According to HSE12s, MgYIr2Ge2 in P-3m1 has a computed band gap of 0.0 eV.

At the HSE level, Mg2Cd3S4Se in Imm2 (+1.5% biaxial strain parallel to (001)) shows a computed band gap of 2.7 eV.

According to HSE, SnGe2SiS8 in P-4 has a computed band gap of 3.6 eV.

At the HSE level, Bi2O2Te in I4/mmm shows a computed band gap of 0.3 eV.

According to HSE, Sc3MnPb2 in P-3m1 has a computed band gap of 0.0 eV.

As measured, Zn2GeO4 (R-3) has a band gap of 4.68 eV. At the GGA-PBEsol level, Zn2GeO4 in Cmc21 shows a computed band gap of 1.4 eV.

When unstrained AgGaTe2 (chalcopyrite, I-42d) is measured, the band gap is 1.32 eV (300 K). At the HSE level, AgGaTe2 in P3m1 (in the unit cell of InGaTe2) shows a computed band gap of 0.0 eV.

According to HSE06+D3(BJ), ZrSn2S4Se2 in P3m1 has a computed band gap of 1.2 eV.

At the PBE0 level, Mg2STe in P3m1 (pressure: 2 GPa) shows a computed band gap of 3.1 eV.

At the HSE level, VRu2Mg in Fm-3m (pressure: 10 GPa) shows a computed band gap of 0.0 eV.

According to HLE17, YZnAsS in R-3m has a computed band gap of 0.7 eV.

At the HSE level, ZnHgSeTe in P3m1 (+3% biaxial strain parallel to (001)) shows a computed band gap of 0.3 eV.

At the MN12-SX level, RbCsSc2Se4 in P-6m2 (in the unit cell of RbCsSc2S4) shows a computed band gap of 2.1 eV.

According to LC-ωPBE, Li2MgHgBi2 in P-4m2 has a computed band gap of 3.1 eV.

Experiment gives FeSi (P213) a band gap of 0.06 eV (cubic, approximate, below 100 K; gap closes at higher temperature). At the MS-B86bl level, ε-FeSi in P213 shows a computed band gap of 0.4 eV.

At the r2SCAN+SOC level, Cu2HgSnSTe3 in Cm (pressure: 3 GPa) shows a computed band gap of 0.0 eV.